We ran optB88-vdW on rev-vdW-DF2 geometries on an ordered monolayer of the carboxylic acid C8H8O2 (R-COOH → RCOO* + ½ H2, R = benzyl) on pristine (0001) facet of Ru (4.54 molecules/nm², 2 per cell) (remark: not checked against measurements; noisy by about 0.05 eV) and found that its work function of the bare surface is 5.32 eV. We ran optB88-vdW//rev-vdW-DF2 on Al(CH3)2 adsorbed on the Rh-precovered (15.8 nm⁻²), Al/Rh-terminated (110) surface of RhAl (surface cell area 1.01 nm²) (remark: the same calculation in rev-vdW-DF2 missed its lab check on clean surfaces; an adsorbed state may be short-lived) and found that its formation energy relative to Al(s), CH4(g) and H2(g) is -0.80 eV and its adsorption energy difference from the bare surface (positive if weaker) is -0.60 eV. When an O vacancy in the near-interface region of SiO2 on polar-face Al0.25Ga0.75N (1.4 Å deep in a-SiO2 beyond interface no. 1 (metal-polar Al0.25Ga0.75N(0001)), 1 Ga and 2 Si around the site) is calculated with r²SCAN (remark: one site in one model; includes a wider rearrangement of the stack; the carrier is trapped on other atoms nearby; not converged with the cell's size; the same calculation in HSE06 missed its lab check), the defect effective U parameter centered on charge state +1 is 0.09 eV and the defect effective U parameter centered on charge state 0 is 0.84 eV. We ran HSE06 on r2SCAN geometries on the 24 Zn atoms in amorphous In-Zn-O with In:Zn = 2:1 (quenched structure 6, no defects) (remark: such values missed their lab check; a learned potential made the glass) and found that its absolute zinc-67 quadrupolar coupling C_Q averaged over all zinc atoms is 22.6 MHz, its mean absolute value of C_Q (e²qQ/h) for ⁶⁷Zn in the 19 ZnO4 polyhedra is 22.0 MHz and its mean absolute value of C_Q (e²qQ/h) for ⁶⁷Zn in the 4 ZnO5 polyhedra is 18.8 MHz. We ran r2SCAN+rVV10 on wurtzite AlN with C on 4.17% of the anion sites and O on 4.17% of the anion sites (stress-free, Al48C2N44O2 cell, uniform polarization reversal through the layered hexagonal structure) (remark: this method missed its lab check; real films switch at far lower fields) and found that its theoretical intrinsic coercivity from the steepest slope of the polarization-reversal path, forward is 27.6 MV/cm and its intrinsic E_c from the steepest slope of the path (backward) is 27.6 MV/cm. When vacancy-compensated, anion-doped Pca2₁ HfO2 with N on 3.12% of anion sites and 1.56% of O sites empty ((001) film at -2% biaxial strain (Hf32O61N2 cell), uniform switching through the Pbcm phase, oxygen moving across the cation layers) is calculated with r2SCAN+rVV10, the volume per cation at the transition state is 32.24 Å³ and the computed energy band gap (at the transition state) is 3.37 eV. When polar orthorhombic (Pca21) ZrO2 with N on 1.56% of the anion sites and Cl on 1.56% of the anion sites (stress-free, Zr32O62NCl cell) is calculated with r²SCAN, the mean strain-clamped static permittivity, electronic plus ionic is 26.4, the long-axis (a) static dielectric constant, strain-clamped is 22.4, the static relative permittivity ε_r along the b axis at constant strain is 28.1 and the ε_cc(0) at fixed strain, c being the polar axis is 28.6. We ran r²SCAN on an O atom (bonded to 1 Ga and 3 Zn; 3.80 Å from the defect) at an O vacancy (charge +2; the missing O was bonded to 1 Ga and 2 Zn; nearest metals Zn at 2.3 Å, Zn at 2.4 Å, Ga at 2.5 Å, Zn at 2.9 Å and Ga at 3.0 Å) in amorphous oxide with a metal composition of In:Ga:Zn = 1:3:6 (remark: such values missed their lab check; a learned potential made the glass) and found that its ¹⁷O NMR quadrupolar coupling parameter C_Q is -2.53 MHz and its EFG asymmetry parameter η is 0.86. We ran r2SCAN+rVV10 on the reaction Ta-N + H2S → Ta-SH + H-N of one molecule with one Ta-N bond in Ta3N5 in non-crystalline form (lowest value found among bonds of this type) (remark: barely checked against measurements; a learned potential made the glass; probably about 0.2 eV too low, to judge by coupled cluster on molecules; the search is unsure in glasses with a metal; the molecule may have easier ways to react; the attacked bond doesn't fully break) and found that its transition-state energy relative to the gas-phase molecule and pristine glass is 1.83 eV. When magnesium-doped tetragonal Hf0.75Zr0.25O2 (space group P42/nmc) with Mg on 3.12% of its cation sites and compensating vacancies on 1.56% of its O sites (σ = 0, single SQS configuration, Hf23Zr8MgO63) is calculated with r²SCAN (remark: the same calculation in r2SCAN+rVV10 missed its lab check), the relative energy with respect to the ferroelectric Pca2_1 phase is 50.3 meV per formula unit. We ran r2SCAN on HSE06 geometries on Hg on Si's site in zinc-blende SiGe (F-43m) (an ordered alloy, charge +1, spin 3/2, about Td symmetry) (remark: the ground state is unsure; probably depends on the cell's size; sensitive to the k-mesh) and found that its total spin-up minus spin-down population of the Ge atoms is 1.79 electrons, its total spin-up minus spin-down population of the Hg atoms is 0.29 electrons and its total spin-up minus spin-down population of the Si atoms is 0.92 electrons. When a Si atom (bonded to 4 N at 1.69 to 1.81 Å; 1.7 Å from the defect's centre; 3.0 Å into the amorphous Si3N4 from the interface at the N face (000-1) of GaN) at an N vacancy (charge +3; 4.0 Å into the amorphous Si3N4 from the interface at the N face (000-1) of GaN) in a stack of slab of GaN with Si3N4-covered polar faces is calculated with HSE06 ΔSCF (remark: atoms' shifts narrowly missed their lab check; one small model of the interface; the frozen core made Si's shifts 12% too large in test molecules), the ΔE_B(Si 2p) referenced to the average line position inside the a-Si3N4 layer without the defect is 1.12 eV. When the reaction Si-CH3 + CH3OH → Si-OCH3 + CH4 of one molecule with one Si-CH3 bond in Si27C18O45H54 model of porous organosilicate glass (SiCOH) with two methyls for every three silicon atoms (pre-reaction complex at one 1.84 Å Si–C bond chosen for a low-energy transition state, attacked Si bonded to 3 O and 1 C, leaving C bonded to 3 H and 1 Si at 111°, 111° and 112° to that bond) is calculated with r2SCAN+rVV10 (remark: the glass is a bond-switching model), the net atomic charge on the attacked Si (Bader) is 3.15 e, the Bader charge of the leaving carbon is -0.76 e, the Bader charge on the O atom of the molecule is -1.17 e and the partial charge (Bader) on the transferred H is 0.61 e. We ran r²SCAN on Bi migration by the vacancy mechanism in TiN (Fm-3m) (on N's site, paired with a vacancy of N) and found that its QTAIM charge of Bi in the ground-state configuration is -0.87 e, its magnetic moment of the bismuth atom in the minimum-energy configuration is 0 μ_B, its ΔV_rel (ground state) is 25.2 Å³, its closest Bi-Ti contact in the lowest-energy structure is 2.40 Å and its closest Bi-N contact in the lowest-energy structure is 2.94 Å. When the bound vacancy–bromine pair in cubic aluminum (Al) (Fm-3m, no. 225) is calculated with r²SCAN (remark: not checked against measurements; the small cell strains the interstitial, raising its energy), the log10 of the vacancy-to-host-atom ratio at which half of the bromine is trapped at 100 °C is -47.3, the log10 of the vacancy-to-host-atom ratio at which half of the bromine is trapped at 400 °C is -26.6 and the log10 of the vacancy-to-host-atom ratio at which half of the bromine is trapped at 800 °C is -17.0. When a Ga atom (bonded to 5 O; 2.36 Å from the defect) at an O vacancy with one H 4.1 Å away (charge -1; as H on metal; the missing O was bonded to 1 In and 2 Ga; the metals nearest to the vacant site are In at 1.6 Å, In at 1.6 Å, In at 2.9 Å, In at 3.2 Å and Ga at 3.5 Å) in amorphous In-Ga-O with In:Ga = 2:1 is calculated with LAK on r2SCAN geometries (remark: such values missed their lab check; a learned potential made the glass; metals trap two of the electrons, and in HSE06 such forms are almost never as stable as charge +1), the ⁷¹Ga quadrupole coupling C_Q (eQV_zz/h) is 18.6 MHz.